Calculations on Si2H6* + Br* → SiH3SiH2* + HBr* on Si-terminated tetragonal MoSi2(112) at a precoverage of 6.5 Br/nm² (1.24 nm² cell) with optB88-vdW//rev-vdW-DF2 (remark: the same calculation in rev-vdW-DF2 missed its lab check on clean surfaces' barriers; the surface itself rearranges; the layer rearranges into a higher form than its reference, and a lower one may exist; the layer has a lower arrangement that the search missed; the barrier may be too high, as the path starts above the reactants' lowest state) yield an activation barrier for the back reaction starting from separately adsorbed products of 1.32 eV. Calculations on an N atom (bonded to 2 C and Zr; one of 2 alike) of intact adsorbed Zr(NMe2)4 on hydroxylated (-111) face of monoclinic-phase ZrO2 bearing 4.5 bridging OH groups per square nanometer (coverage 0.75 per nm²) with r2SCAN on r2SCAN+rVV10 geometries (remark: a bond of the surface opens) yield an atoms-in-molecules (AIM) charge on N in the ground state of -1.27 e, a final-state partial charge on N from Bader analysis, including the charge of the core hole of -1.21 e, a screening electrons gained by the adsorbate with the core hole (Bader count, which overstates charge transfer) of 0.20 and an initial-state ΔBE(N 1s) range across like atoms (max − min) of 0.16 eV. Calculations on the HfF3-NH2 + HCl reaction in water (Hf–N cleavage, cluster model of an oxidized Hf nitride surface) (3 further explicit waters, etchant at 1 mol/L, its parts already together, a path on which the metal first binds the new group) with ωB97M-V/SMD//B3LYP-D4 (remark: this method missed its lab check; the metal has fewer neighbors than in many solids, so may react far more easily than its film; the metal may hold too few waters; ωB97M-V's barriers on metals are below measured ones) yield a Gibbs free energy of activation ΔG‡ at 25 °C for the greatest climb from the reactants or any previously reached minimum of 41.2 kJ mol⁻¹ and a log10(k_Eyring/s⁻¹) per bond at 25 °C with 1 mol/L pre-associated etchant of 5.6. Calculations on RuCl2(CO)3 adsorbed on Ru(0001) precovered with 23.9 B per nm² (1.59 nm² cell) with rev-vdW-DF2 (remark: an adsorbed state may be short-lived; the search may have missed a lower arrangement of the layer) yield a shortest Ru–B bond length between adsorbate and surface of 2.28 angstrom, a shortest Cl–B bond length between adsorbate and surface of 1.89 angstrom, a longest Ru-C bond length in the adsorbate of 1.98 angstrom, a C–O bond length in the adsorbate of 1.15 angstrom and a longest Ru-Cl bond length in the adsorbate of 2.50 angstrom. With DD-r2SCAN, we obtain for Fe on La's site in hexagonal La2O3 (P-3m1) (net spin 7 μB at charge +2 and 6 μB at charge +1) (remark: the host also self-traps holes; such values missed their lab check) a vertical photoluminescence energy for hole capture at charge +1 of 0.07 eV and a vertical optical transition energy for hole ionization at q = +2 of 2.48 eV. Calculations on Si on Hf's site next to W on Hf's site in monoclinic HfO2 (P21/c) (net spin 0 μB at charge +2 and 1 μB at charge +1) with DD-r2SCAN (remark: such values missed their lab check) yield a 0 K emission peak width (FWHM) for capture of a CBM electron by the +2 charge state of 0.56 eV. With r2SCAN+rVV10, we obtain for an F atom (bonded to Si of the surface; one of 2 alike) of reacted ClF3 (split into ClF (with no bond to the surface) and 2 × F (on Si)) on 4H-SiC(0001) surface with each topmost Si atom capped by one H atom (coverage 1.02 per nm²) (remark: other products may be lower) a length of the F-Si bond to the substrate of 1.60 angstrom and a z coordinate relative to the highest non-hydrogen atom of the slab without adsorbate of 1.6 angstrom. With HSE06 ΔSCF, we obtain for a Hf atom (bonded to 6 O at 2.00 to 2.25 Å; 2.3 Å from the defect's centre; 4.0 Å into the monoclinic HfO2 from the interface) at an O vacancy (charge +2; 5.9 Å into the monoclinic HfO2 from the interface) in a stack of m-HfO2(001)/a-SiO2 heterostructure (remark: atoms' shifts narrowly missed their lab check; one small model of the interface; the frozen core made Hf's shifts 21% too large in test molecules) a Hf 4f binding energy shift with respect to the same atom without the defect of 0.57 eV. Calculations on randomly placed Re atoms on Cu sites in CuAl2 (I4/mcm) (11.9 per 100 lattice sites, or 36% of the Cu sites) with PBEsol (remark: not fully relaxed) yield an rms displacement u_rms of atoms from their lattice sites of 0.13 angstrom and a maximum principal strain of any cell against the equal-volume ideal crystal, uncertainty up to 2 percentage points of 1.9 %. With harmonic transition-state theory on RPBE//rev-vdW-DF2, we obtain for the reaction (CH3)3CNH2* → CH3C(CH2)(CH3)NH2* + H* on Rh(111) precovered with 1.9 (EtCp) per nm² (1.57 nm² cell) (remark: any barrier to entering the layer is left out; may be too fast, as any rise to the separated fragments isn't counted) a base-10 logarithm of the reaction probability per incident gas molecule at 300 °C, if not blocked by the layer of -16.5. With rev-vdW-DF2//r2SCAN+rVV10, we obtain for the etch step (*Si)2(*SiH)Ge(OH) + H2O(g) + H2O(g) → (*Si)2Ge(OH)2 + *SiH2 + H2O(g) (H2O breaking the Ge-Si dimer bond, with a second H2O as the proton's relay) on hydrogen-passivated Si0.5Ge0.5(100)-2×1 surface with a single H bonded to every dimer atom (at the Ge that starts bonded to O at 1.81, Si at 2.40, Si at 2.41 and Si at 2.46 Å, whose 2.46 Å bond breaks, 1.22 nm² cell) (remark: not checked against measurements; one random arrangement of the alloy) a coadsorption energy E_coads of both reactant molecules (negative = bound) of -0.90 eV, a ΔE_rxn with reactants and products at infinite separation of -0.26 eV, an energy change on forming the adsorbed products from the separated reactants of -0.55 eV and a desorption energy E_des of the volatile product of 0.29 eV. With transition-state theory on r2SCAN+rVV10, we obtain for a single In adatom on Si(111), with one F on each top Si atom (remark: this method missed its lab check on barriers; may depend on the cell and k-mesh; an idealized termination; only a scale, as the barrier is under 3 kT) a single-path hopping rate in the most favorable direction at 250 °C of 9e+10 s⁻¹ and a single-path hopping rate in the most favorable direction at 400 °C of 1.6e+11 s⁻¹.